First-principles data

Pb₂CdS₂Se [Imm2, No. 44], +0.75% shear strain between [001] and [100]
functional: GLLB-SC
hole effective mass (harmonic mean over directions): 0.290 m0